Computed values

HfZr4N6 (space group C2/m), rich: N
functional: DFT-r2SCAN
surface energy of the most stable facet and termination in the N-rich limit: 1.32 J/m²
work function Φ for the most stable facet and termination at the N-rich limit: 2.55 eV

InTi3N2 (space group P6_3/mmc)
functional: DFT-r2SCAN
surface energy of the most stable facet and termination in the N-rich limit: 1.58 J/m²
work function Φ for the most stable facet and termination at the N-rich limit: 3.55 eV

GaTi6N4 (space group Cmcm)
functional: DFT-r2SCAN
surface energy of the most stable facet and termination in the N-rich limit: 1.95 J/m²
work function Φ for the most stable facet and termination at the N-rich limit: 4.18 eV

InHf6N4 (space group Cmcm)
functional: DFT-r2SCAN
surface energy of the most stable facet and termination in the N-rich limit: 1.20 J/m²
work function Φ for the most stable facet and termination at the N-rich limit: 4.04 eV

GaZr4N3 (space group P6_3/mmc)
functional: DFT-r2SCAN
surface energy of the most stable facet and termination in the N-rich limit: 1.74 J/m²
work function Φ for the most stable facet and termination at the N-rich limit: 3.02 eV

HfTaN (space group P-3m1), rich: N
functional: DFT-r2SCAN
surface energy of the most stable facet and termination in the N-rich limit: 2.09 J/m²
work function Φ for the most stable facet and termination at the N-rich limit: 3.84 eV

Hf3GeN2 (space group P6_3/mmc)
functional: DFT-r2SCAN
surface energy of the most stable facet and termination in the N-rich limit: 1.56 J/m²

Hf4NbN5 (space group I4/m)
functional: DFT-r2SCAN
surface energy of the most stable facet and termination in the N-rich limit: 1.61 J/m²
work function Φ for the most stable facet and termination at the N-rich limit: 2.23 eV

Y5Hf3N8 (space group R-3m)
functional: DFT-r2SCAN
surface energy of the most stable facet and termination in the N-rich limit: 1.22 J/m²
work function Φ for the most stable facet and termination at the N-rich limit: 1.52 eV

Zr5N2 (space group C2/c)
functional: DFT-r2SCAN
surface energy of the most stable facet and termination in the N-rich limit: 1.76 J/m²
work function Φ for the most stable facet and termination at the N-rich limit: 3.65 eV

GaHf3N2 (space group P6_3/mmc)
functional: DFT-r2SCAN
surface energy of the most stable facet and termination in the N-rich limit: 1.71 J/m²
work function Φ for the most stable facet and termination at the N-rich limit: 3.31 eV

ScTi4N5 (space group C2/m), rich: N
functional: DFT-r2SCAN
surface energy of the most stable facet and termination in the N-rich limit: 1.48 J/m²
work function Φ for the most stable facet and termination at the N-rich limit: 2.57 eV

Sr3WN3 (space group P6_3/m)
functional: DFT-r2SCAN
surface energy of the most stable facet and termination in the N-rich limit: 0.59 J/m²
work function Φ for the most stable facet and termination at the N-rich limit: 2.50 eV

Zr4Os2N (space group Fd-3m)
functional: DFT-r2SCAN
surface energy of the most stable facet and termination in the N-rich limit: 1.90 J/m²
work function Φ for the most stable facet and termination at the N-rich limit: 3.23 eV

ScZr4N4 (space group C2/m), rich: N
functional: DFT-r2SCAN
surface energy of the most stable facet and termination in the N-rich limit: 1.56 J/m²
work function Φ for the most stable facet and termination at the N-rich limit: 2.73 eV

Sc2Hf3N4 (space group P-3m1)
functional: DFT-r2SCAN
surface energy of the most stable facet and termination in the N-rich limit: 1.59 J/m²
work function Φ for the most stable facet and termination at the N-rich limit: 2.90 eV